First-principles data

Au$_4$Tl$_2$S$_3$ in #59, gold-site nickel (site 2 of 2), substituted fraction x = 1/16; r²SCAN; unit-cell parameter a: 7.570 Å; b: 12.15 Å; cell length c: 4.750 Å; average nearest-neighbor distance at the 2-coordinate dopant site: 2.180 Å; relative change in mean atomic volume: -1.476 %
H2Cu3O2F4 in P21/c; HSE (remark: not the ground state); calculated largest energy gap near the Fermi level: 4.197 eV; calculated E$_{LUMO}$ − E$_{HOMO}$: 4.197 eV; largest single-site spin moment (m$_{max}$): 0.798 μB
Al$_2$Ru$_3$Cr in #65; OFR2; enthalpy of formation: -0.45 eV per atom
Pd$_2$Co$_3$Fe$_5$ (101) in #123, 5.4 Å thick film; r²SCAN; calculated bandgap energy: 0.00 eV
SnAl$_2$CdO$_6$ in #164, cadmium-site indium, substituted fraction x = 1/4; r²SCAN; unit-cell parameter a: 3.220 Å; cell length c: 12.61 Å; average nearest-neighbor distance at the 6-coordinate dopant site: 2.164 Å; relative change in mean atomic volume: -3.908 %
CdHgSSe in Pmn21, (100) surface, 6.3 Å film; BEEF-vdW; electron affinity χ: 4.57 eV
Zr2ScIr6Co3 in C2/m; PBEsol+DMFT; largest long-lived d-shell local moment in the paramagnetic state: 0.706 μB; largest instantaneous d-shell magnetic moment: 1.615 μB; quasiparticle mass enhancement: 1.577
In$_2$Ge (110) in #225, 4.8 Å thick film; GGA-PBEsol (remark: doubtful); N(E) within ~0.2 eV of E$_F$: 0.745 states/eV per atom